Calculated properties

ZrO2 in the polar orthorhombic Pca2_1 structure with Y replacing 12.5% and Ti replacing 6.25% of the cations, charge-balanced by vacancies on 3.12% of the O sites (zero external stress, random alloy modelled by one Zr26Y4Ti2O62 SQS) was studied in HSE06 on r2SCAN+rVV10 geometries (remark: not checked against measurements; the polar phase is strongly distorted), where its computed band gap (counting any defect levels) equals 4.57 eV.
Within transition-state theory on HSE06-D3(BJ)//r2SCAN+rVV10, the reaction SiH2* → Si* + H2(g) (elimination from an adsorbed fragment; the group's H leaves with one of its own H atoms) bridging neighbouring atoms of two dimers in one row (Si and Si) on hydrogen-passivated (2×1) reconstruction of the silicon (001) surface, outside the reaction site (2.36 nm² surface cell) (remark: not checked against measurements) is found to have a log10 of the rate constant of crossing the barrier in s⁻¹ (400 °C) of -0.8, a log10 of the rate constant of crossing the barrier in s⁻¹ (600 °C) of 2.5, a log10 of the rate constant of crossing the barrier in s⁻¹ (800 °C) of 4.6 and a log10 of the rate constant of crossing the barrier in s⁻¹ (1000 °C) of 6.1.
the aqueous ligand substitution [Zr(OH)4(H2O)2] + H4SiO4 → [Zr(H3SiO4)(OH)3(H2O)2] + H2O (ligand, in any protonation state: silicate) was studied in ωB97M-V/SMD//B3LYP-D4 with no outer waters (remark: not checked against measurements, and ωB97M-V/SMD's mean absolute error on binding constants is 8.1 log units), where its log10 of the equilibrium constant at 25 °C equals 4.4 and its standard Gibbs energy of reaction at 25 °C equals -24.8 kJ/mol.
the reaction RuCp2* → Ru(cyclo[CCHCHCHCH])(Cp)* + H* on Al-terminated RuAl(100) precovered with 22.3 Ru per nm² (1.61 nm² cell) was studied in rev-vdW-DF2 (remark: the barrier may be far too high, as the path may not begin at the reactant's lowest pose; the program warned about an electronic state; the search may have missed a lower arrangement of the layer), where its C-H distance in the transition state (breaking bond) equals 1.56 Å, its magnitude of the transition state's imaginary frequency (rigid slab) equals 835 cm-1, its net Bader charge on the adsorbate in the transition state equals -0.92 e and its zero-point correction to the forward barrier equals -0.15 eV.